Calculated properties

compound  theory  remark  distance to the closest Cu atom at the foot of the step [angstrom]  Bader charge at the step's foot [e]  absolute Hirshfeld spin magnetic moment at the base of the step [μ_B]
lone copper adatom at a B step on Cu(111) whose edge has indium in every second site  r2SCAN+rVV10  the adatom is metastable, as it's lower once it enters or rearranges the surface; the added element's arrangement is assumed  2.37  -0.01  0.00